Task: estimate the r²SCAN+rVV10 on rescaled rev-vdW-DF2 geometries result for I in place of one Si atom 5.4 Å below the Si-terminated C49-TiSi2(021) surface (axes a < c < b) (remark: the same calculation in rev-vdW-DF2 missed its lab check on pure metals; the real surface would probably be partly covered by its own adatoms).
Answer: substitution energy (I taken from gaseous HI minus ½ H2, Si returned to solid Si) 3.68 eV

Task: estimate the BEEF-vdW on rescaled rev-vdW-DF2 geometries result for the (112) slab of tetragonal MoSi$_{2}$ with one Br atom substituted at the Mo site 5.0 Å below its Si-terminated surface (remark: the same calculation in rev-vdW-DF2 missed its lab check on pure metals; metastable, as a structure with a displaced host atom lies lower).
Answer: substitution energy (Br taken from gaseous HBr minus ½ H2, Mo returned to solid Mo) 7.65 eV

Task: estimate the BEEF-vdW on rescaled rev-vdW-DF2 geometries result for Cu_Rh in the outermost atomic layer of Rh(110) (remark: the same calculation in rev-vdW-DF2 missed its lab check on pure metals).
Answer: substitution energy (Cu taken from solid Cu, Rh returned to solid Rh) -0.29 eV and segregation energy (from the like site 5.2 Å deep, negative if this site is favored) -0.53 eV

Q: What does RPBE on rescaled rev-vdW-DF2 geometries give for Mo in place of one Ni atom 0.5 Å below the Ni/Si-terminated NiSi(111) surface (axes b < a < c) (remark: the same calculation in rev-vdW-DF2 missed its lab check on pure metals)?
A: The substitution energy (Mo taken from solid Mo, Ni returned to ferromagnetic solid Ni) is 1.55 eV and the segregation energy (from the like site 4.0 Å deep, negative if this site is favored) is 0.26 eV.

Q: What does RPBE on rescaled rev-vdW-DF2 geometries give for a single N_Mo defect on a site 0.7 Å under the stepped (321) surface of Mo (N moves off-site on relaxation) (remark: the same calculation in rev-vdW-DF2 missed its lab check on pure metals; metastable, as the impurity lies lower away from the site)?
A: The substitution energy (N taken from gaseous NH3 minus 3/2 H2, Mo returned to solid Mo) is 0.79 eV and the segregation energy (from the like site 4.0 Å deep, negative if this site is favored) is -1.92 eV.

Q: What does BEEF-vdW on rescaled rev-vdW-DF2 geometries give for a substitutional W atom in the topmost atomic layer of the stepped Ru(10-15) surface (remark: the same calculation in rev-vdW-DF2 missed its lab check on pure metals)?
A: The substitution energy (W taken from solid W, Ru returned to solid Ru) is 0.16 eV and the segregation energy (from the like site 3.9 Å deep, negative if this site is favored) is 0.50 eV.

Q: What does RPBE on rescaled rev-vdW-DF2 geometries give for one Ag atom filling a single Si vacancy 0.6 Å beneath the Co/Si-terminated (100) facet of CoSi (Ag moves off-site on relaxation) (remark: the same calculation in rev-vdW-DF2 missed its lab check on pure metals; the clean slab may be magnetic)?
A: The substitution energy (Ag taken from solid Ag, Si returned to solid Si) is 1.90 eV.

Task: estimate the BEEF-vdW on rescaled rev-vdW-DF2 geometries result for C_Ir in the outermost atomic layer of Ir(100) (C moves off-site on relaxation) (remark: the same calculation in rev-vdW-DF2 missed its lab check on pure metals; the real surface reconstructs, unlike this one).
Answer: substitution energy (C taken from gaseous CH4 minus 2 H2, Ir returned to solid Ir) 1.75 eV and segregation energy (from the like site 3.8 Å deep, negative if this site is favored) -2.61 eV